{"compound": "tetragonal AgBiOS", "space_group": "P4/nmm", "method": "DFT (r2SCAN)", "volume [Å³/atom]": 17.9}
{"compound": "monoclinic K2HfO2(O2)", "space_group": "C2/c", "method": "hybrid DFT (HSE06)", "calculated least direct gap [eV]": 5.46}